Calculated properties

Q: What does transition-state theory on optB88-vdW//r2SCAN+rVV10 give for the reaction Ru(EtCp)2 → C14H17Ru* + H* (by C-H scission, and then H2O leaves to the gas; Ru(EtCp)2 = bis(ethylcyclopentadienyl)ruthenium) at a full inhibitor layer of (dimethylamino)trimethylsilane (bound by SiMe3(NMe2) + H* → SiC3H9* + C2H7N; 2.7 per nm²) on amorphous MoO3 with 4.1 OH/nm² (model of the native oxide on Mo) (1.46 nm² cell, gas at 10 Pa) (remark: not checked against measurements; from a constrained structure, not a true saddle; its electronic state is in doubt; one patch of a glass that a learned potential made; with estimated vibrations)?
A: The Arrhenius activation energy of the reaction from the adsorbed state (250 °C) is 1.90 eV and the log10 of the rate constant of the reaction from the adsorbed state in s⁻¹ (250 °C) is -4.7.

Q: What does transition-state theory on rev-vdW-DF2//r2SCAN+rVV10 give for the reaction Ru(EtCp)2 → C14H17Ru* + H* (by C-H scission; Ru(EtCp)2 = bis(ethylcyclopentadienyl)ruthenium) at a full inhibitor layer of phenylphosphonic acid (bound by PhPO3H2 → PC6H6O3* + ½ H2; 1.9 per nm²) on bare Ru(0001) (1.57 nm² cell, gas at 10 Pa) (remark: not checked against measurements; with estimated vibrations)?
A: The Arrhenius activation energy of the reaction from the adsorbed state (250 °C) is 1.75 eV, the log10 of the rate constant of the reaction from the adsorbed state in s⁻¹ (250 °C) is -4.1, the log10 of the reverse rate constant in s⁻¹ (250 °C) is 10.9 and the log10 of the reaction probability per collision (250 °C) is -13.4.

Q: What does transition-state theory on rev-vdW-DF2//r2SCAN+rVV10 give for the reaction O-H* + Hf(MeCp)2Me(OMe) → O-Hf(MeCp)2(OMe)* + CH4 (Hf(MeCp)2Me(OMe) = methoxo(methyl)bis(methylcyclopentadienyl)hafnium) on TiN(111) covered by a complete O layer continuing the N sublattice, with H on one third of the O atoms (1.62 nm² cell, gas at 10 Pa) (remark: this method missed its lab check on sticking probabilities; a lower path may exist)?
A: The Arrhenius activation energy of the reaction from the adsorbed state (250 °C) is 0.89 eV, the log10 of the rate constant of the reaction from the adsorbed state in s⁻¹ (250 °C) is 3.8, the log10 of the reverse rate constant in s⁻¹ (250 °C) is -3.8 and the log10 of the reaction probability per collision (250 °C) is -6.2.

Task: estimate the transition-state theory on optB88-vdW//r2SCAN+rVV10 result for the reaction MoF6 → MoF5* + F* on hydroxylated wurtzite ZnO(0001), with 5.6 bridging OH per nm² (1.08 nm² cell, gas at 10 Pa) (remark: r2SCAN+rVV10 missed its lab check on sticking probabilities; includes a rearrangement of the surface; other bonds change too; the polar slab has an unscreened field).
Answer: Arrhenius activation energy of the reaction from the adsorbed state (250 °C) 0.18 eV, log10 of the rate constant of the reaction from the adsorbed state in s⁻¹ (250 °C) 11.3 and log10 of the forward rate per site in s⁻¹, ignoring the reverse reaction (250 °C) 4.2

Task: estimate the transition-state theory on optB88-vdW//r2SCAN+rVV10 result for the reaction [C8H17O3P]* + HfCl4 → Cl* + [C8H17O3P]HfCl3* at a full inhibitor layer of octylphosphonic acid (bound by OctPO3H2 + OH* → PC8H17O3* + H* + H2O; 5.0 per nm²) on amorphous HfO2 with 6.7 OH per nm² (1.19 nm² cell, gas at 10 Pa) (remark: not checked against measurements; one patch of a glass that a learned potential made; the reference layer relaxed to a lower form; the top may be a constrained point on the way into the layer; with estimated vibrations).
Answer: Arrhenius activation energy of the reaction from the adsorbed state (250 °C) 1.89 eV, log10 of the rate constant of the reaction from the adsorbed state in s⁻¹ (250 °C) -6.8, log10 of the reverse rate constant in s⁻¹ (250 °C) 5.5 and log10 of the forward rate per site in s⁻¹, ignoring the reverse reaction (250 °C) -15.5

Q: What does transition-state theory on r2SCAN+rVV10 give for the reaction RuCpEt(CO)2 → Ru(C5H5)Et(CO)* + CO* (RuCpEt(CO)2 = dicarbonyl(cyclopentadienyl)(ethyl)ruthenium) at a full inhibitor layer of aniline (bound by aniline → C6H6N* + ½ H2; 5.4 per nm²), less one molecule per cell, on clean Cu(111) (1.48 nm² cell, gas at 10 Pa) (remark: not checked against measurements; a lower path may exist; a surface atom is drawn up, over an unknown barrier; from a constrained structure, not a true saddle; the inhibitors move aside, over an unknown barrier; with estimated vibrations)?
A: The Arrhenius activation energy of the reaction from the adsorbed state (250 °C) is 3.42 eV, the log10 of the prefactor of the reaction from the adsorbed state in s⁻¹ (250 °C) is 12.2, the log10 of the rate constant of the reaction from the adsorbed state in s⁻¹ (250 °C) is -20.8 and the log10 of the reaction probability per collision (250 °C) is -34.3.

Q: What does transition-state theory on optB88-vdW//r2SCAN+rVV10 give for the reaction MoO2Cl2 → MoOCl2* + O* at a full inhibitor layer of (dimethylamino)dimethyl(octyl)silane (bound by SiMe2(nOct)(NMe2) → SiC12H28N* + ½ H2; 2.6 per nm²) on bare Mo(110) (1.54 nm² cell, gas at 10 Pa) (remark: not checked against measurements; from a constrained structure, not a true saddle; the adsorbed precursor is ionized, so this holds only at about one per cell; the top may be a constrained point on the way into the layer; with estimated vibrations)?
A: The Arrhenius activation energy of the reaction from the adsorbed state (400 °C) is 0.87 eV and the log10 of the rate constant of the reaction from the adsorbed state in s⁻¹ (400 °C) is 5.3.

Task: estimate the transition-state theory on rev-vdW-DF2//r2SCAN+rVV10 result for the reaction O-[C8H11O2Si]* + MoCl5 → O-MoCl4* + [C8H11O2Si]Cl at a full inhibitor layer of trimethoxy(phenyl)silane (bound by SiPh(OMe)3 + H* → SiC8H11O2* + CH4O; 1.8 per nm²) on a-Al2O3 with an OH site density of 7.2 sites/nm² (1.11 nm² cell, gas at 10 Pa) (remark: not checked against measurements; an unconfirmed saddle; one patch of a glass that a learned potential made; the slab has a lower form; with estimated vibrations).
Answer: Arrhenius activation energy of the reaction from the adsorbed state (400 °C) 1.06 eV, log10 of the rate constant of the reaction from the adsorbed state in s⁻¹ (400 °C) 5.6 and log10 of the reaction probability per collision (400 °C) -6.8

Q: What does transition-state theory on rev-vdW-DF2//r2SCAN+rVV10 give for the reaction Mo(PhEt)2 → C16H19Mo* + H* (by C-H scission, on the surface's metal atoms; Mo(PhEt)2 = bis(ethylbenzene)molybdenum) on distorted bare cubic TaN(100) surface (1.54 nm² cell, gas at 10 Pa) (remark: this method missed its lab check on sticking probabilities; a higher saddle may lie on the way; a structure isn't fully relaxed; its electronic state is in doubt; the adsorbed molecule has a nearly broken bond; the ideal slab's distortion is peculiar to this cell)?
A: The Arrhenius activation energy of the reaction from the adsorbed state (250 °C) is 0.42 eV and the log10 of the rate constant of the reaction from the adsorbed state in s⁻¹ (250 °C) is 9.9.

Task: estimate the transition-state theory on rev-vdW-DF2//r2SCAN+rVV10 result for the reaction Ru(tmm)(CO)3 → Ru(tmm)(CO)2* + CO (Ru(tmm)(CO)3 = tricarbonyl(trimethylenemethane)ruthenium) on H-passivated 4H-SiC(0001) with one H atom per top-layer Si (0.98 nm² cell, gas at 10 Pa) (remark: this method missed its lab check on sticking probabilities; on the hexagonally stacked one of this polytype's two terraces).
Answer: Arrhenius activation energy of the reaction from the adsorbed state (250 °C) 1.88 eV, log10 of the rate constant of the reaction from the adsorbed state in s⁻¹ (250 °C) -4.1, log10 of the reverse rate constant in s⁻¹ (250 °C) 6.3 and log10 of the reaction probability per collision (250 °C) -18.9

Task: estimate the transition-state theory on optB88-vdW//r2SCAN+rVV10 result for the reaction [C4H9O3P]H* + MoO2Cl2 → [C4H9O3P]MoO2Cl* + HCl at a full inhibitor layer of butylphosphonic acid (bound by BuPO3H2 + OH* → PC4H10O3* + H2O; 1.4 per nm²), less one molecule per cell, on amorphous WO3 with an OH density of 4.1 nm⁻², as a model of native W oxide (1.46 nm² cell, gas at 10 Pa) (remark: not checked against measurements; a lower path may exist; from a constrained structure, not a true saddle; one patch of a glass that a learned potential made; the products lie above the transition state; with estimated vibrations).
Answer: Arrhenius activation energy of the reaction from the adsorbed state (400 °C) 0.66 eV, log10 of the rate constant of the reaction from the adsorbed state in s⁻¹ (400 °C) 8.3 and log10 of the reaction probability per collision (400 °C) -4.2

Task: estimate the transition-state theory on ωB97M-V//r2SCAN+rVV10 result for the reaction Mo(NtBu)2(NMe2)* + H2 → MoH(NtBu)2* + HNMe2 on β-Si3N4(0001) with 6.0 OH and 6.0 NH per nm², carrying the product of O-H* + Mo(NtBu)2(NMe2)2 → O-Mo(NtBu)2(NMe2)* + HNMe2 (1.50 nm² cell, gas at 10 Pa) (remark: not checked against measurements; the adsorbed and transition states count from slightly different forms of the surface; the precursor's own reaction is doubtful; the reference surface relaxed to a lower form; the slab has a lower form).
Answer: Arrhenius activation energy of the reaction from the adsorbed state (250 °C) 1.55 eV and log10 of the rate constant of the reaction from the adsorbed state in s⁻¹ (250 °C) -4.5